First-principles data

HSE06 gives C6H10N8S2 (#15) a calculated direct band gap of 5.10 eV and a calculated Eg^SOC of 5.00 eV.
r2SCAN+rVV10 gives C20H14Br4N6O6 (#2) a calculated direct band gap of 1.82 eV.
HSE06 predicts that Na2SrHfS4 (#10) has a calculated direct band gap of 2.24 eV, a calculated Eg^SOC of 2.24 eV and a calculated min. direct gap (incl. SOC) of 2.24 eV.
HSE06 gives Lu4Zr3O12 (#2) a calculated direct band gap of 5.91 eV, a calculated Eg^SOC of 5.88 eV and a calculated min. direct gap (incl. SOC) of 5.89 eV.
HSE06 predicts that RbAg3HfS4 (#215) has a calculated direct band gap of 3.17 eV, a calculated Eg^SOC of 2.34 eV and a calculated min. direct gap (incl. SOC) of 3.10 eV.
HSE06 predicts that RbAgOsCl6 (P1) has a calculated direct band gap of 1.45 eV.
r2SCAN+rVV10 gives Tl5SbSe4Cl2 (#38) a calculated direct band gap of 1.06 eV and a calculated Eg^SOC of 0.97 eV.
HSE06 gives GeAsP (#1) a calculated direct band gap of 1.16 eV and a calculated Eg^SOC of 0.66 eV.
HSE06 predicts that Ca6GeO8 (#225) has a calculated direct band gap of 4.38 eV and a calculated Eg^SOC of 4.36 eV.
HSE06 gives YScUO6 (#163) a calculated direct band gap of 3.92 eV, a calculated Eg^SOC of 3.69 eV and a calculated min. direct gap (incl. SOC) of 3.71 eV.
r2SCAN+U gives Tl3CuZn2F9 (#12) a calculated direct band gap of 2.04 eV and a calculated Eg^SOC of 1.98 eV.
HSE06 predicts that Ta2O3(SeO3)2 (P21/c) has a calculated direct band gap of 4.71 eV, a calculated Eg^SOC of 4.58 eV and a calculated min. direct gap (incl. SOC) of 4.60 eV.